Computed values

Mn2 Na2 Se3 [C2/c]
functional: r2SCAN
m<sub>e</sub>* along b: 1.2 mₑ
electron effective mass along a direction 19° from the reciprocal axis c*: 1.7 mₑ
effective mass of electrons at an angle of 19° to the crystallographic a axis: 2.9 mₑ

C<sub>2</sub>H<sub>6</sub>MnO<sub>6</sub>P<sub>2</sub> [P-1]
functional: r2SCAN+rVV10
on-site magnetic moment m_Mn: 4.17 μB

Ni2 Pt1 [Fmm2]
functional: r2SCAN
saturation magnetization: 0.63 T
spin polarization P at the Fermi energy: -72 %

As1 Br2 La2 [P-3m1]
functional: r2SCAN+rVV10
average La Bader charge: 1.67 e
average As Bader charge: -1.84 e
average Br Bader charge: -0.75 e

Rh2IrCu [P4/mmm]
functional: r2SCAN
elastic shear modulus: 139 GPa
E-modulus: 354 GPa
Poisson ratio: 0.27
theoretical density: 14.3 g cm⁻³
bulk modulus −V(∂P/∂V): 257 GPa
universal anisotropy index A^U: 0.46

Ag1 Sn3 Te4 [I4/mmm]
functional: r2SCAN+rVV10
elastic shear modulus: 22.7 GPa
E-modulus: 59.3 GPa
Poisson ratio: 0.31
theoretical density: 6.87 g cm⁻³
bulk modulus −V(∂P/∂V): 51.8 GPa
universal anisotropy index A^U: 2.0

Pd2 Ti1 Zn1 [Fm-3m]
functional: r2SCAN
average Ti Bader charge: 1.55 e
average Pd Bader charge: -0.91 e
average Zn Bader charge: 0.27 e

B1 Ir1 Zn1 [P2<sub>1</sub>/m], 193Ir Mössbauer parameters
functional: r2SCAN
Ir isomer shift relative to Ir metal: -0.23 mm/s

Ca2 Cu3 Si2 [C2/m]
functional: r2SCAN
mean atomic volume: 17.7 A^3/atom

C12H12ClFN2O3 [P-1]
functional: r2SCAN+rVV10
minimum carbon–chlorine bond distance d<sub>min</sub>: 1.78 Å

O1 Se1 V1 [P3m1]
functional: r2SCAN+rVV10
average Bader volume of V: 8.8 Å^3
average Bader volume of O: 13.9 Å^3
average Bader volume of Se: 24.0 Å^3

Cu11 Ga3 [Amm2]
functional: r2SCAN
hyperbolic bandwidth: 0.00 eV
avg. Im ε<sub>inter</sub> for λ from 800 to 2500 nm: 32

C<sub>11</sub>H<sub>11</sub>F<sub>3</sub>N<sub>2</sub>O<sub>3</sub>S [P-1]
functional: r2SCAN+rVV10
n(N 2p) per atom summed over filled states: 3.5
mean energy of the filled nitrogen 2p states measured from the valence band edge: -4.28 eV
n(S 3p) per atom summed over filled states: 1.4
mean energy of the filled sulfur 3p states measured from the valence band edge: -7.75 eV
n(F 2p) per atom summed over filled states: 5.1
mean energy of the filled fluorine 2p states measured from the valence band edge: -7.01 eV

C17H8Br2O3 [C2/c]
functional: r2SCAN+rVV10
enthalpy of formation: -0.08 eV per atom

Co1 O6 Pt1 Sr3 [C2/c]
functional: r2SCAN+U
band gap pressure coefficient: 5.7 meV/GPa
calculated ∂E<sub>g</sub>/∂(ln V): -0.69 eV
calculated direct band gap deformation potential ∂E<sub>g</sub>,dir/∂ln V: -1.65 eV
fractional change in magnetic moment per fractional change in volume: 0.00
bulk modulus −V(∂P/∂V): 121 GPa

Nb5 Zr1 [Cmmm]
functional: r2SCAN
EFG V<sub>zz</sub> (Zr): -1.75 ×10²¹ V/m²
electric field gradient asymmetry η at the zirconium nucleus: 0.77
Zr NQCC (absolute value): 7.44 MHz
highest zero-field quadrupole resonance frequency of the Zr nuclei: 2.04 MHz